First-principles data

H_i in 15R-zinc(II) sulfide was studied in HSE06, where its (+1/-1) transition level above the valence band equals 2.20 eV and its (+1/-1) transition level below the conduction band equals 1.22 eV.